Calculated properties

r²SCAN gives the Pd-Tl-Pb compound PdTlPb6 [I4/m] an energy above the lowest-energy combination of other phases of 25 meV/atom. LDA predicts that lanthanum aluminum germanide (La2AlGe2) [Cmcm] has a cell volume per atom of 23.7 Å³ per atom. r²SCAN+rVV10, harmonic gives BiSbS2Cl2 [Pmc21] a lowest zone-centre optical mode frequency calculated with r2SCAN (negative if imaginary) of 28 cm-1, a maximum Γ-point phonon frequency ω_max (r²SCAN, no non-analytic term correction) of 337 cm-1, a minimum r2SCAN phonon frequency at cell-doubling zone-boundary points (negative if imaginary) of 17 cm-1, a largest-magnitude imaginary frequency in the r2SCAN phonon spectrum (shown as negative, 0 if none) of 0 cm-1, an ω_max (r2SCAN) of 337 cm-1 and a phonon DOS centroid (r2SCAN) of 158 cm-1. r²SCAN+U predicts that NaMgFeF6 [Pm] has a ρ of 3.26 g/cm³ and an energy above the lowest-energy combination of other phases of 27 meV/atom. r²SCAN+D4 gives ZrH4Si2O4 [P-4m2] a theoretical smallest direct bandgap minus fundamental bandgap of an isolated layer of 0.02 eV, an IP of the freestanding monolayer of 7.39 eV, a vacuum-level shift from one side of a freestanding layer to the other of 0.00 eV, a theoretical E_g(monolayer) − E_g(bulk) of 0.31 eV and an areal magnetization of an isolated monolayer of 0 μB per nm². r²SCAN+rVV10 predicts that cesium cobalt iron telluride (CsCoFeTe3) [Ama2] has a ρ of 5.40 g/cm³, an energy above the lowest-energy combination of other phases of 65 meV/atom and a cohesive energy of 3.48 eV per atom. spin-polarised G₀W₀@HSE06 predicts that rock salt manganese(II) oxide [Fm-3m] (start: HSE06) has an onset of empty d states above E_C in HSE06-based G0W0 of 1.94 eV. HSE06 predicts that indium aluminum selenide (InAlSe2) [I4/mcm] has a theoretical E_g of 0.12 eV. r²SCAN gives GdRe4GeSi [Amm2] a ρ of 13.97 g/cm³, an energy above the lowest-energy combination of other phases of -8 meV/atom, a cohesive energy of 6.50 eV per atom and an electronic DOS g(E_F) of 0.61 per eV per atom. r²SCAN predicts that ThMnNi4 [F-43m] has a ρ of 10.15 g/cm³, an energy above the lowest-energy combination of other phases of 34 meV/atom, a cohesive energy of 4.96 eV per atom and an electronic DOS g(E_F) of 0.37 per eV per atom. r²SCAN gives arsenopyrite iron arsenic sulfide a theoretical E_g of 0.83 eV. In experiments on it, the band gap is 0.78 eV. r²SCAN gives Gd2BeB2C2 [Cmmm] a cell volume per atom of 13.2 Å³ per atom.